Calculated properties

According to a test of r2SCAN's magnetic order (no splitting calculated), CuMnVO4 (space group Cmcm) has a mean altermagnetic spin-splitting energy calculated with the HSE06 hybrid functional of 0.000 eV.

At the a test of r2SCAN's magnetic order (no splitting calculated) level, K3Cu3MnF12 (space group P-1, no. 2) shows a mean altermagnetic spin-splitting energy calculated with the HSE06 hybrid functional of 0.000 eV.

According to a study of an altermagnet's splitting in HSE06 (with r2SCAN+U's k-mesh correction), FeO (space group C2/c, no. 15) has a mean altermagnetic spin-splitting energy calculated with the HSE06 hybrid functional of 0.035 eV.

According to a test of r2SCAN's magnetic order (no splitting calculated), BaRuO3 (space group P6_3/mmc, no. 194) has a mean altermagnetic spin-splitting energy calculated with the HSE06 hybrid functional of 0.000 eV.

According to a study of an altermagnet's splitting in HSE06 (with r2SCAN's k-mesh correction), NaMn2SbTe (space group P4mm, no. 99) has a mean altermagnetic spin-splitting energy calculated with the HSE06 hybrid functional of 0.208 eV.

At the a study of an altermagnet's splitting in HSE06 (with r2SCAN's k-mesh correction) level, La2Co2O5 (space group I-42m) shows a mean altermagnetic spin-splitting energy calculated with the HSE06 hybrid functional of 0.066 eV.

At the a test of r2SCAN+U's magnetic order (no splitting calculated) level, Mg2ScCr3O8 (space group C2, no. 5) shows a mean altermagnetic spin-splitting energy calculated with the HSE06 hybrid functional of 0.000 eV.

According to a study of an altermagnet's splitting in HSE06 (with r2SCAN+U's k-mesh correction), SnMo2F8 (space group Cm) has a mean altermagnetic spin-splitting energy calculated with the HSE06 hybrid functional of 0.010 eV.

At the a study of an altermagnet's splitting in HSE06 (with r2SCAN's k-mesh correction) level, LiCuMnTe2 (space group Fdd2) shows a mean altermagnetic spin-splitting energy calculated with the HSE06 hybrid functional of 0.068 eV.

At the a study of an altermagnet's splitting in HSE06 (with r2SCAN's k-mesh correction) level, K2CuMnFeS4 (space group P4_222, no. 93) shows a mean altermagnetic spin-splitting energy calculated with the HSE06 hybrid functional of 0.059 eV.

According to a study of an altermagnet's splitting in HSE06 (with r2SCAN+U's k-mesh correction), NiMnCl4 (space group Fdd2, no. 43) (remark: from a coarse k-mesh) has a mean altermagnetic spin-splitting energy calculated with the HSE06 hybrid functional of 0.083 eV.

According to a test of r2SCAN's magnetic order (no splitting calculated), Mn2GeO6 (space group P2_1, no. 4) has a mean altermagnetic spin-splitting energy calculated with the HSE06 hybrid functional of 0.000 eV.

According to a test of r2SCAN+U+rVV10's magnetic order (no splitting calculated), NaMnF4 (space group P21/c) has a mean altermagnetic spin-splitting energy calculated with the HSE06 hybrid functional of 0.000 eV.

According to a study of an altermagnet's splitting in HSE06 (with r2SCAN's k-mesh correction), FeSiN2 (space group Pna21) (remark: from a coarse k-mesh) has a mean altermagnetic spin-splitting energy calculated with the HSE06 hybrid functional of 0.016 eV.

According to a test of r2SCAN+U's magnetic order (no splitting calculated), CoMoO(PO4) (space group Pnnm) has a mean altermagnetic spin-splitting energy calculated with the HSE06 hybrid functional of 0.000 eV.

At the a study of an altermagnet's splitting in HSE06 (with r2SCAN's k-mesh correction) level, Mn2O(SO4) (space group I4_1/amd, no. 141) (remark: from a coarse k-mesh) shows a mean altermagnetic spin-splitting energy calculated with the HSE06 hybrid functional of 0.063 eV.